Simulation summary

Task: estimate the HSE06 on r2SCAN geometries result for an O atom (bonded to 4 In at 2.10 to 2.33 Å) in low-density a-InGaZnO4 (ρ = 5.53 g/cm³) (defect-free, melt-quenched sample 8) (remark: such values missed their lab check; a learned potential made the glass).
Answer: quadrupole coupling C_Q of ¹⁷O 2.21 MHz